Crystal  Case  Functional  Result
transition state 1 of the Ti(OH)F2-OTi(OH)3 + HF2⁻ reaction in water (Ti–O scission, cluster model of TiO2)  3 further explicit waters, etchant at 1 mol/L, a path on which the metal first binds the new group; at this point: Ti-F forms and H transfer  ωB97M-V/SMD//B3LYP-D4  Wiberg bond order (WBO) of the titanium–oxygen bond to the leaving group 1.13; IAO charge on the central Ti atom 1.54 e; IAO charge on the leaving O -0.75 e; WBI(Ti–F, forming) 0.05
second transition state in the aqueous cleavage of the Ti-O bond of TiF3-OSi(OH)3 (a cluster model of a silicate of Ti) by HF with H3O⁺  3 further explicit waters, etchant at 1 mol/L, its parts already together, a path on which the metal first binds the new group; at this point: H transfer  ωB97M-V/SMD//B3LYP-D4  Wiberg bond order (WBO) of the titanium–oxygen bond to the leaving group 0.42; IAO charge on the central Ti atom 1.67 e; IAO charge on the leaving O -0.93 e
third intermediate in the aqueous cleavage of the Ti-O bond of Ti(OSiH3)2(OH)-OSiH3 (a cluster model of a silicate of Ti) by H2O2 (keeping its O-O bond)  3 further explicit waters, etchant at 1 mol/L, a path on which the metal first binds the new group; at this point: with the bond whole and a new group other than water on the metal  ωB97M-V/SMD//B3LYP-D4  Wiberg bond order (WBO) of the titanium–oxygen bond to the leaving group 0.77; IAO charge on the central Ti atom 1.46 e; IAO charge on the leaving O -0.92 e
TS2 (aqueous Ti–O cleavage by HF2⁻, Ti(OH)3-OTi(OH)3 cluster model of TiO2)  1 further explicit water, etchant at 1 mol/L, a path on which the metal first binds the new group; at this point: Ti-F forms  ωB97M-V/SMD//B3LYP-D4  Wiberg bond order (WBO) of the titanium–oxygen bond to the leaving group 0.67; IAO charge on the central Ti atom 1.42 e; IAO charge on the leaving O -0.76 e; WBI(Ti–F, forming) 0.14